DFT results

Silicon replacing aluminum (site 1 of 2) in GaAl5P6 (P31m) (1 in 15) was studied in DFT (r2SCAN), where its calculated largest eigenvalue gap in the neighborhood of the Fermi level equals 1.895 eV and its calculated energy gap between occupied and unoccupied states equals 0.000 eV.
Within hybrid DFT (HSE06), a neutral nitrogen vacancy in V3GaN (Cmcm) (30-atom cell, from the pure elements) (remark: doubtful: it includes the strain energy of another functional's geometry) is found to have a defect formation enthalpy ΔH_f of 3.25 eV.
Within r2SCAN+D3(BJ), MgIrPtZn (F-43m) is found to have an electronic density of states near the Fermi level (within about 0.4 eV) of 0.269 states/eV per atom.
Mg4Sc5Au (P4/mmm) was studied in optB88-vdW, where its electronic density of states near the Fermi level (within about 0.4 eV) equals 1.088 states/eV per atom.
MgMnIn4Se3S5 (Cm) was studied in PBEsol+DMFT, where its maximum dynamically screened moment of a d shell in the paramagnetic state equals 4.493 μ_B and its highest instantaneous on-site magnetic moment of the d electrons equals 4.537 μ_B.
TlGeVCl6 (P312) was studied in DFT (r2SCAN), where its maximum local spin moment equals 1.872 μ_B.
Ru3Co3Ni2 (Pmm2) was studied in hybrid DFT (HSE06), where its net spin moment equals 0.96 Bohr magnetons per atom.
Within MACE-MPA-0 (machine-learned potential), a VAu8(110) slab (I4/mmm) (12.3 Å film) (remark: not the ground state) is found to have a surface energy γ of 0.75 J/m2.
Within optPBE-vdW, a RhNi3Si2(110) slab (Pmc21) (9.6 Å film) is found to have an electronic density of states near the Fermi level (within about 0.2 eV) of 0.547 states/eV per atom.
A neutral cobalt vacancy in Ti5Mn4Co (P4/mmm) (40-atom cell) was studied in r2SCAN+rVV10 (remark: doubtful), where its electronic density of states near the Fermi level (within about 0.4 eV) equals 0.846 states/eV per atom, its spin polarization around the Fermi energy equals -56.23 %, its total magnetic moment per cell equals 11.32 μ_B and its maximum local spin moment equals 2.240 μ_B.
Within DFT (r2SCAN), a neutral selenium antisite on the silicon site in ZrTiSi2Se2 (P4mm) (24-atom cell) is found to have an average outward relaxation of the first-neighbor shell around the defect of 0.045 angstrom and a maximum host-atom displacement of 0.097 angstrom.
Fr2MgF4 (I4/mmm) was studied in r2SCAN+SOC (remark: doubtful: it includes the strain energy of another functional's geometry), where its ΔE_f equals -3.28 eV atom⁻¹.
Within DFT (PBEsol), iron replacing nickel (12-fold site) in Ca3Ni7B2 (C2/m) (1 in 21) is found to have an electronic density of states near the Fermi level (within about 0.4 eV) of 0.489 states/eV per atom, a spin polarization around the Fermi energy of -13.58 %, a total magnetic moment per cell of 1.61 μ_B and a maximum local spin moment of 1.508 μ_B.
Within LAK, a neutral Pd vacancy (site 3 of 5) in WPd12In3 (P4/mmm) (32-atom cell) is found to have an electronic density of states near the Fermi level (within about 0.4 eV) of 0.409 states/eV per atom.
Within DFT (r2SCAN), carbon replacing hydrogen (9-fold site) in PuH3 (P63/mmc) (5.56% C) (remark: not the ground state) is found to have an electronic density of states near the Fermi level (within about 0.4 eV) of 0.390 states/eV per atom, a spin polarization around the Fermi energy of 96.72 %, a total magnetic moment per cell of 26.99 μ_B and a maximum local spin moment of 4.878 μ_B.
Within DFT (PBEsol), a neutral Ti-on-Al antisite in Ti3AlCN (P-3m1) (48-atom cell, from the pure elements) is found to have a defect formation enthalpy ΔH_f of 1.09 eV.
Within DFT (r2SCAN), an Au2Ag7(10-10) slab (P-62m) (6.9 Å film) (remark: doubtful) is found to have an electronic density of states near the Fermi level (within about 0.2 eV) of 0.241 states/eV per atom.
HfTiTe4 (P2/m) was studied in rev-vdW-DF2, where its electronic density of states near the Fermi level (within about 0.4 eV) equals 0.466 states/eV per atom.
Within DFT (r2SCAN), zinc replacing silver in Au3AgSn3 (R-3) (1 in 4) is found to have a substitutional energy of 0.11 eV.
The (001) surface of Pt2Pd2Sn (C2/m) (13.3 Å film) was studied in DFT (r2SCAN), where its vacuum work function equals 5.09 eV.
BaScTe3 (C2/m) was studied in WC, where its CBM effective mass equals 0.50 m_e.
an YbPb(110) slab (P4/mmm) (12.5 Å film) was studied in HISS (remark: doubtful: it includes the strain energy of another functional's geometry), where its surface energy γ equals 0.51 J/m2.
an AuCu3Sn2Bi2(11-20) slab (P3m1) (10.7 Å film) was studied in EV93, where its electronic density of states near the Fermi level (within about 0.2 eV) equals 0.391 states/eV per atom.
A neutral lithium vacancy in K3LiIrO4 (C2/c) (36-atom cell) was studied in DFT (r2SCAN), where its calculated largest eigenvalue gap in the neighborhood of the Fermi level equals 0.569 eV and its calculated energy gap between occupied and unoccupied states equals 0.176 eV.
Within DFT-LDA, tungsten replacing zirconium in HfZrAl4 (F-43m) (1 in 4) is found to have an electronic density of states near the Fermi level (within about 0.4 eV) of 0.428 states/eV per atom.
A neutral In-on-Al antisite in InAlAsSb (P3m1) (36-atom cell) was studied in hybrid DFT (HSE06), where its calculated largest eigenvalue gap in the neighborhood of the Fermi level equals 0.562 eV and its calculated energy gap between occupied and unoccupied states equals 0.562 eV.
Within DFT (r2SCAN), a neutral copper vacancy in AgCu4Sn (F-43m) (24-atom cell) is found to have an average outward relaxation of the first-neighbor shell around the defect of -0.064 angstrom and a maximum host-atom displacement of 0.092 angstrom.
Within DFT (PBEsol), nitrogen replacing sulfur (site 2 of 3) in a sheet of HfPt2S3Se3 (1 in 9) is found to have a total magnetic moment per cell of 0.990 μ_B and a maximum local spin moment of 0.491 μ_B.
SrSiAs2O8 (C2/m) was studied in DFT (r2SCAN), where its volume equals 12.5 Å3/atom.
Po (Pm-3m) was studied in DFT (r2SCAN), where its Poisson's ratio from the Hill-averaged bulk and shear moduli equals 0.397.
NaLiCa2In2F12 (P3) was studied in DFT (r2SCAN), where its CBM effective mass equals 0.60 m_e.
Within DFT (r2SCAN), a neutral yttrium vacancy in YRh2Zn3 (P6/mmm) (36-atom cell, from the pure elements) is found to have a defect formation enthalpy ΔH_f of 4.02 eV.